Computed values

tetragonal La4PdAg3 in P4/mmm, tetragonal
functional: HSE06
density of states within about 0.2 eV of the Fermi energy: 0.762 states/eV per atom

AuNiSb in F-43m, (110) surface, 8.5 Å film
functional: GGA-PBEsol
E_vac − EF: 4.8 eV

hexagonal TaWSSe3 in P-6m2, hexagonal
functional: HSE06
density of states within about 0.4 eV of the Fermi energy: 0.330 states/eV per atom

rock-salt YSe in Fm-3m, cubic, neutral native yttrium interstitial, 32-atom host supercell, Se-rich regime
functional: r²SCAN
formation energy E_f: 10.0 eV